DFT results

Task: estimate the PBE+D3 result for Ca3BaO (Pm-3m).
Answer: DOS within ~0.2 eV of EF 0.647 states/eV per atom, c11 22.52 GPa, c12 25.31 GPa and c44 20.88 GPa

Task: estimate the DFT (r2SCAN) result for LiBaTiH6 (F-43m).
Answer: DOS within ~0.2 eV of EF 0.697 states/eV per atom, spin polarisation in the vicinity of the Fermi level 100 % and maximum atom-resolved spin moment 0.783 μ_B

Q: What does DFT (r2SCAN) give for ordered Ga₀.₂₅Al₀.₇₅Se (I-42m, no. 121)?
A: The DOS within ~0.2 eV of EF is 0.082 states/eV per atom.

Q: What does DFT-PBE give for ordered W₀.₅Mo₀.₅N (P3m1, no. 156)?
A: The DOS within ~0.2 eV of EF is 0.348 states/eV per atom.

Q: What does SCAN give for 211 MAX phase vanadium aluminum carbide (+2% biaxial strain in the (0001) plane, other dimensions held)?
A: The DOS within ~0.2 eV of EF is 0.580 states/eV per atom.

Task: estimate the DFT-PBE result for RhPb₂ (I4/mcm, no. 140).
Answer: DOS within ~0.2 eV of EF 0.517 states/eV per atom

Q: What does DFT (r2SCAN) give for RuCoNiSi₆ (P3m1, no. 156) (-0.75% biaxial strain in the (0001) plane)?
A: The DOS within ~0.2 eV of EF is 0.358 states/eV per atom.

Q: What does AM05 give for ordered NbAs₀.₅P₀.₅ (Imm2, no. 44) (+2% biaxial strain in the (001) plane) (remark: doubtful)?
A: The DOS within ~0.2 eV of EF is 0.170 states/eV per atom.

Q: What does DFT-PBEsol give for Ba₂TiTaO₆ (P4/mmm, no. 123) (-1% biaxial strain in the (110) plane)?
A: The DOS within ~0.2 eV of EF is 0.215 states/eV per atom and the avg. in-plane stress (+ = tension) is -3.886 GPa.

Q: What does DFT (r2SCAN) give for LaPd (Cmcm, no. 63)?
A: The DOS within ~0.2 eV of EF is 0.744 states/eV per atom, the ⟨vF⟩ is 5.121 10⁵ m/s and the melting temperature Tm is 1275 K.

Q: What does DFT-PBEsol give for Mn3AlC (Pm-3m)?
A: The DOS within ~0.2 eV of EF is 0.760 states/eV per atom, the spin polarisation in the vicinity of the Fermi level is -41.36 % and the maximum atom-resolved spin moment is 1.260 μ_B.
Experimentally, it has an ordered moment of 1.25 μB (perovskite type, for Mn).

Q: What does DFT-PBE give for Au₂PbHfO₄ (P-3m1, no. 164) (remark: doubtful)?
A: The DOS within ~0.2 eV of EF is 0.175 states/eV per atom.

Q: What does vdW-DF-cx give for NiCu₂Al (R-3m, no. 166) (+1.5% uniaxial strain along [0001])?
A: The DOS within ~0.2 eV of EF is 0.610 states/eV per atom, the ⟨vF⟩ is 4.437 10⁵ m/s, the energy difference ΔE with respect to the unstrained lattice is 1.951 meV per atom and the uniaxial normal stress (compression negative) is 3.454 GPa.

Task: estimate the r2SCAN+rVV10 result for PdAu₂Sn₂Sb (P-4m2, no. 115).
Answer: DOS within ~0.2 eV of EF 0.381 states/eV per atom

Task: estimate the DFT-PBE result for Ti₂YScO₆ (P3m1, no. 156) (at 3 GPa).
Answer: DOS within ~0.2 eV of EF 0.408 states/eV per atom, spin polarisation in the vicinity of the Fermi level 94.31 % and maximum atom-resolved spin moment 0.906 μ_B

Task: estimate the PW91 result for TaMo₃N₄ (R-3m, no. 166).
Answer: DOS within ~0.2 eV of EF 0.668 states/eV per atom

Q: What does LAK give for Ruddlesden-Popper Ba₂RuO₄ (+2% uniaxial strain along [100])?
A: The DOS within ~0.2 eV of EF is 0.552 states/eV per atom.

Task: estimate the revPBE result for NbSnTe₄ (P3m1, no. 156) (-0.75% biaxial strain in the (0001) plane).
Answer: DOS within ~0.2 eV of EF 0.832 states/eV per atom

Q: What does vdW-DF-C09 give for MoReSe4 (P-6m2)?
A: The DOS within ~0.2 eV of EF is 0.628 states/eV per atom and the maximum atom-resolved spin moment is 0.000 μ_B.

Task: estimate the DFT-PBEsol result for NiAl₂ (P2₁/m, no. 11).
Answer: DOS within ~0.2 eV of EF 0.454 states/eV per atom

Task: estimate the rev-vdW-DF2 result for VSnS2Se2 (P3m1) (+0.8% biaxial strain in the (0001) plane).
Answer: DOS within ~0.2 eV of EF 0.465 states/eV per atom, spin polarisation in the vicinity of the Fermi level 77.58 %, maximum atom-resolved spin moment 1.200 μ_B, energy difference ΔE with respect to the unstrained lattice 1.171 meV per atom and avg. in-plane stress (+ = tension) 0.963 GPa

Q: What does DFT-PBE give for NiCoAl₂ (P4/mmm, no. 123)?
A: The DOS within ~0.2 eV of EF is 0.462 states/eV per atom, the ⟨vF⟩ is 4.883 10⁵ m/s, the spin polarisation in the vicinity of the Fermi level is 19.28 % and the maximum atom-resolved spin moment is 0.520 μ_B.

Task: estimate the DFT-PBE result for cupric oxide (CuO) (P4₂/mmc, no. 131).
Answer: DOS within ~0.2 eV of EF 0.562 states/eV per atom and ⟨vF⟩ 2.933 10⁵ m/s

Q: What does DFT (r2SCAN) give for RhAuPb4 (I422)?
A: The DOS within ~0.2 eV of EF is 0.489 states/eV per atom.

Q: What does DFT-PBE give for magnesium (Mg) (Im-3m, no. 229)?
A: The DOS within ~0.2 eV of EF is 0.428 states/eV per atom, the ⟨vF⟩ is 11.30 10⁵ m/s, the c11 is 33.87 GPa, the c12 is 36.78 GPa and the c44 is 30.53 GPa.

Q: What does revPBE give for ZnCu₂ (I4/mmm, no. 139) (+2% biaxial strain in the (001) plane, other dimensions held)?
A: The DOS within ~0.2 eV of EF is 0.315 states/eV per atom, the ⟨vF⟩ is 10.89 10⁵ m/s and the avg. in-plane stress (+ = tension) is 4.033 GPa.

Task: estimate the DFT-PBE result for LaAsP₂ (C2/m, no. 12) (-1.5% biaxial strain in the (010) plane).
Answer: DOS within ~0.2 eV of EF 0.389 states/eV per atom, energy difference ΔE with respect to the unstrained lattice 3.987 meV per atom and avg. in-plane stress (+ = tension) -1.974 GPa

Q: What does DFT-PBEsol give for Sn₃CGe₂ (I-4m2, no. 119) (+4.5% uniaxial strain along [110], other dimensions held)?
A: The DOS within ~0.2 eV of EF is 0.187 states/eV per atom, the energy difference ΔE with respect to the unstrained lattice is 14.17 meV per atom and the uniaxial normal stress (compression negative) is 4.338 GPa.

Q: What does DFT-PBE give for Pd₂Ge (P6₃/mmc, no. 194)?
A: The DOS within ~0.2 eV of EF is 0.565 states/eV per atom.

Task: estimate the DFT (r2SCAN) result for a 2D sheet of GeSc₂Se₂Te₂.
Answer: DOS within ~0.2 eV of EF 0.232 states/eV per atom

Q: What does DFT-PBEsol give for breithauptite (nickel antimonide) (-2% biaxial strain in the (0001) plane)?
A: The DOS within ~0.2 eV of EF is 0.442 states/eV per atom, the ⟨vF⟩ is 6.696 10⁵ m/s, the energy difference ΔE with respect to the unstrained lattice is 9.234 meV per atom and the avg. in-plane stress (+ = tension) is -4.712 GPa.

Task: estimate the DFT-PBE result for IrCo₃ (P-6m2, no. 187).
Answer: DOS within ~0.2 eV of EF 1.178 states/eV per atom, ⟨vF⟩ 2.846 10⁵ m/s, spin polarisation in the vicinity of the Fermi level -18.21 %, maximum atom-resolved spin moment 1.717 μ_B, polarization-averaged intraband plasma energy 5.642 eV and ωp (basal plane) 6.097 eV